Calculated properties

Q: What does r2SCAN + T-matrix and Boltzmann transport give for Pd on Si's site in 4H-SiC in P63mc (4H polytype, hexagonal (h) Si site, charge -1, 3 unpaired electrons, no free-carrier scattering, 1e20 defects/cm³, averaged over directions) (remark: this method missed its lab check on dopants that give free carriers; the defect's scattering is probably a little low; leaves out scattering by the defect's spin or reorientation)?
A: The phonon thermal conductivity at 300 K with defect-induced force-constant changes but no mass difference is 260 W/mK.

Q: What does HSE06 (partly with r2SCAN force constants) + T-matrix and Boltzmann transport give for an As$_{Al}$ center in AlN (uncharged defects, mean over crystal directions) (remark: the same calculation in r2SCAN missed its lab check)?
A: The κ$_{lat}$(300 K) at a defect concentration of 1×10¹⁷ cm⁻³ is 338 W/mK, the lattice thermal conductivity at 300 K for a defect concentration of 1 × 10¹⁸ cm⁻³ is 322 W/mK, the lattice thermal conductivity (LTC) with 1 × 10^19 defects/cm^3 at T = 300 K is 252 W/mK, the lattice thermal conductivity at 300 K for a defect concentration of 1 × 10²⁰ cm⁻³ is 118 W/mK and the phononic thermal conductivity at 300 K with 1 × 10²¹ defects per cubic centimetre is 36.7 W/mK.

Q: What does r2SCAN + T-matrix and Boltzmann transport give for a Fe$_{Ga}$ center in ZnInGaO$_4$ in R3m (ordered structure, neutral defect, 5 unpaired electrons, directionally averaged) (remark: this method missed its lab check; leaves out scattering by the defect's spin or reorientation; the real, disordered material conducts heat much less well)?
A: The κ$_{lat}$(300 K) at a defect concentration of 1×10¹⁷ cm⁻³ is 24.8 W/mK, the lattice thermal conductivity at 300 K for a defect concentration of 1 × 10¹⁸ cm⁻³ is 24.8 W/mK, the lattice thermal conductivity (LTC) with 1 × 10^19 defects/cm^3 at T = 300 K is 24.7 W/mK, the lattice thermal conductivity at 300 K for a defect concentration of 1 × 10²⁰ cm⁻³ is 24.6 W/mK and the phononic thermal conductivity at 300 K with 1 × 10²¹ defects per cubic centimetre is 23.3 W/mK.

Q: What does HSE06 (partly with r2SCAN force constants) + T-matrix and Boltzmann transport give for Se on C's site in C in Fd-3m (charge +2, no free-carrier scattering) (remark: the same calculation in r2SCAN missed its lab check on dopants that give free carriers; from a small supercell, whose images affect the defect strongly)?
A: The κ$_{lat}$(300 K) at a defect concentration of 1×10¹⁷ cm⁻³ is 2590 W/mK, the lattice thermal conductivity at 300 K for a defect concentration of 1 × 10¹⁸ cm⁻³ is 2390 W/mK, the lattice thermal conductivity (LTC) with 1 × 10^19 defects/cm^3 at T = 300 K is 1660 W/mK and the lattice thermal conductivity at 300 K for a defect concentration of 1 × 10²⁰ cm⁻³ is 632 W/mK.

Task: estimate the HSE06 (partly with r2SCAN force constants) + T-matrix and Boltzmann transport result for a W$_{Ga}$ center in GaN (q = +3, w/o free-carrier scattering, directional avg.) (remark: the same calculation in r2SCAN missed its lab check on dopants that give free carriers; the defect's scattering is probably a little low; from a small supercell, whose images affect the defect strongly).
Answer: κ$_{lat}$(300 K) at a defect concentration of 1×10¹⁷ cm⁻³ 238 W/mK, lattice thermal conductivity at 300 K for a defect concentration of 1 × 10¹⁸ cm⁻³ 230 W/mK, lattice thermal conductivity (LTC) with 1 × 10^19 defects/cm^3 at T = 300 K 183 W/mK, lattice thermal conductivity at 300 K for a defect concentration of 1 × 10²⁰ cm⁻³ 90.0 W/mK and phononic thermal conductivity at 300 K with 1 × 10²¹ defects per cubic centimetre 31.9 W/mK

Q: What does HSE06 (partly with r2SCAN force constants) + T-matrix and Boltzmann transport give for Pt on Ga's site in zinc-blende GaAs in F-43m (charge -1, no free-carrier scattering, 1e20 defects/cm³) (remark: the same calculation in r2SCAN missed its lab check on dopants that give free carriers; rough, as its electronic state depends on the k-points; the force constants are rough)?
A: The LTC at 300 K with the defect modelled solely by its mass difference ΔM is 27.5 W/mK.

Q: What does HSE06 (partly with r2SCAN force constants) + T-matrix and Boltzmann transport give for a B$_{Al}$ center in AlSb (with 1 × 10²⁰ cm⁻³ of charge-neutral defects) (remark: the same calculation in r2SCAN missed its lab check)?
A: The lattice thermal conductivity at 300 K with a boundary scattering length of 20 nm is 4.89 W/mK, the lattice thermal conductivity at 300 K with a boundary scattering length of 100 nm is 11.1 W/mK and the lattice thermal conductivity at 300 K with a boundary scattering length of 1000 nm is 22.8 W/mK.

Q: What does HSE06 (partly with r2SCAN force constants) + T-matrix and Boltzmann transport give for a H$_{O}$ center in α-Al$_2$O$_3$ in R$\bar{3}$c (q = -1, H relaxed into a vacancy–H_i-like complex, phonon–electron scattering omitted, n$_{def}$ = 1 × 10^20 cm^-3, directional avg.) (remark: the same calculation in r2SCAN missed its lab check on dopants that give free carriers)?
A: The LTC at 300 K with the defect modelled solely by its mass difference ΔM is 37.0 W/mK.

Task: estimate the r2SCAN + T-matrix and Boltzmann transport result for P on Si's site in beta-Si3N4 in P63/m (charge -1, P relaxed off the site, like an interstitial beside a vacancy, no free-carrier scattering, averaged over directions) (remark: this method missed its lab check on dopants that give free carriers; the defect's scattering is probably a little low; this method makes the pure crystal's conductivity far too high).
Answer: κ$_{lat}$(300 K) at a defect concentration of 1×10¹⁷ cm⁻³ 205 W/mK, lattice thermal conductivity at 300 K for a defect concentration of 1 × 10¹⁸ cm⁻³ 202 W/mK, lattice thermal conductivity (LTC) with 1 × 10^19 defects/cm^3 at T = 300 K 182 W/mK, lattice thermal conductivity at 300 K for a defect concentration of 1 × 10²⁰ cm⁻³ 114 W/mK and phononic thermal conductivity at 300 K with 1 × 10²¹ defects per cubic centimetre 46.4 W/mK

Q: What does PBEsol (partly with r2SCAN force constants) + T-matrix and Boltzmann transport give for a Sb$_{As}$ center in cubic BAs in F$\bar{4}$3m (charge-neutral) (remark: the same calculation in r2SCAN missed its lab check)?
A: The κ$_{lat}$(300 K) at a defect concentration of 1×10¹⁷ cm⁻³ is 1240 W/mK, the lattice thermal conductivity at 300 K for a defect concentration of 1 × 10¹⁸ cm⁻³ is 1150 W/mK, the lattice thermal conductivity (LTC) with 1 × 10^19 defects/cm^3 at T = 300 K is 695 W/mK, the lattice thermal conductivity at 300 K for a defect concentration of 1 × 10²⁰ cm⁻³ is 222 W/mK and the phononic thermal conductivity at 300 K with 1 × 10²¹ defects per cubic centimetre is 78.8 W/mK.

Task: estimate the r2SCAN + T-matrix and Boltzmann transport result for a Ti$_{In}$ center in InP (q = +1, defect density 1×10²⁰ cm⁻³, without phonon-carrier scattering) (remark: this method missed its lab check on dopants that give free carriers).
Answer: LTC at 300 K with the defect modelled solely by its mass difference ΔM 39.6 W/mK